First-principles data

## yttrium fluoride [No. 165], (0001)-oriented surface, 3.5 Å film
HSE06 results
average nearest-neighbor distance ⟨dNN⟩: 2.264 angstrom
film thickness (nucleus to nucleus): 2.206 angstrom
minimum interatomic distance: 2.216 angstrom

## Ru3Sc4Si [No. 123], (110)-oriented surface, 4.6 Å film
r2SCAN results
average nearest-neighbor distance ⟨dNN⟩: 2.610 angstrom
film thickness (nucleus to nucleus): 2.776 angstrom
minimum interatomic distance: 2.571 angstrom

## ordered Hf0.5Ti1.5Mn [No. 123], (110)-oriented surface, 8.5 Å film
r2SCAN results
average nearest-neighbor distance ⟨dNN⟩: 2.509 angstrom
film thickness (nucleus to nucleus): 6.497 angstrom
minimum interatomic distance: 2.393 angstrom

## Ga2V6C [No. 139], (101)-oriented surface, 8.8 Å film
r2SCAN results
average nearest-neighbor distance ⟨dNN⟩: 2.149 angstrom
film thickness (nucleus to nucleus): 7.499 angstrom
minimum interatomic distance: 1.900 angstrom

## Fr3OI [No. 194], (10-10)-oriented surface, 7.0 Å film
r2SCAN results
average nearest-neighbor distance ⟨dNN⟩: 3.099 angstrom
film thickness (nucleus to nucleus): 4.349 angstrom
minimum interatomic distance: 2.840 angstrom

## RuB, (11-20) film, about 7 Å thick, with Co for the outermost Ru
PBEsol results
average nearest-neighbor distance ⟨dNN⟩: 1.970 angstrom
thickness between the outermost atoms: 5.349 angstrom
distance from a substituted site to the nearest host atom in the film: 1.914 angstrom

## InZn2La2 [No. 127], (100)-oriented surface, 14.4 Å film
r2SCAN results
average nearest-neighbor distance ⟨dNN⟩: 2.854 angstrom
film thickness (nucleus to nucleus): 13.00 angstrom
minimum interatomic distance: 2.563 angstrom

## In3FeSc3Ge2 [No. 189], (10-10)-oriented surface, 18.3 Å film
PBEsol results
average nearest-neighbor distance ⟨dNN⟩: 2.697 angstrom
film thickness (nucleus to nucleus): 16.52 angstrom
minimum interatomic distance: 2.579 angstrom